DFT results

With PET-OMat-S (machine-learned potential), we obtain for Sr4ZnAu (space group No. 123) a G_Hill of 4.70 GPa, an E_VRH of 12.98 GPa, a C11 of 25.33 GPa, a C12 of 21.67 GPa, a C13 of 8.14 GPa and a C33 of 36.84 GPa.
With PBEsol, we obtain for Ga2AlB2As5 (space group No. 160) a G_Hill of 54.04 GPa, an E_VRH of 134.1 GPa, a C11 of 157.8 GPa, a C12 of 44.97 GPa, a C13 of 42.52 GPa and a C33 of 205.4 GPa.
Calculations on beta-cristobalite SiO2 (space group I-42d) with PBEsol yield a G_Hill of 28.30 GPa, an E_VRH of 59.07 GPa, a ΔE relative to P41212 of -2.43 meV atom⁻¹, a longitudinal sound speed in the polycrystalline material of 5.228 km/s and a transverse acoustic velocity vT in polycrystalline form of 3.612 km/s. As measured, SiO2 (amorphous) has a longitudinal speed of sound of 5970 m/s (293 K). As measured, SiO2 (amorphous, fused quartz) has a shear modulus of 31 GPa (293 K), a Young's modulus of 73 GPa and a transverse speed of sound of 3764 m/s, or 3.764 km/s.
With PET-OMAD-S (machine-learned potential), we obtain for CaCdAl4 (space group No. 216) a G_Hill of 11.67 GPa, an E_VRH of 32.83 GPa, a C11 of 77.00 GPa, a C12 of 49.07 GPa, a C44 of 10.35 GPa and a Poisson's ratio from the Hill-averaged bulk and shear moduli of 0.406.
With PET-MAD-S 1.6 (machine-learned potential), we obtain for Au3Cu5 (space group No. 65) a G_Hill of 42.64 GPa, an E_VRH of 116.0 GPa, a Poisson's ratio from the Hill-averaged bulk and shear moduli of 0.360, a longitudinal sound speed in the polycrystalline material of 3.793 km/s, a transverse acoustic velocity vT in polycrystalline form of 1.774 km/s and a θD from the mean sound velocity of 247.2 K.
With r²SCAN, we obtain for ordered Ge0.25Si0.75 (space group No. 187) a G_Hill of 66.19 GPa, an E_VRH of 159.9 GPa, a C11 of 191.0 GPa, a C12 of 48.78 GPa and a C13 of 31.30 GPa.
Calculations on BaSnPbO3 (space group No. 9) with MACE-MPA-0 (machine-learned potential) yield a G_Hill of 15.38 GPa, an E_VRH of 39.30 GPa, a highest zone-center phonon frequency of the computed cell of 510.1 cm^-1, a mixing enthalpy with respect to C2/c BaSn2O3 and C2/c BaPb2O3 of -17.31 meV atom⁻¹, a Poisson's ratio from the Hill-averaged bulk and shear moduli of 0.277 and a longitudinal sound speed in the polycrystalline material of 2.829 km/s.
Calculations on Li3PTeSe3 (space group No. 8) with MACE-MPA-0 (machine-learned potential) yield a G_Hill of 8.39 GPa, an E_VRH of 22.38 GPa, a Poisson's ratio from the Hill-averaged bulk and shear moduli of 0.334, a longitudinal sound speed in the polycrystalline material of 3.146 km/s, a transverse acoustic velocity vT in polycrystalline form of 1.571 km/s and a θD from the mean sound velocity of 178.5 K.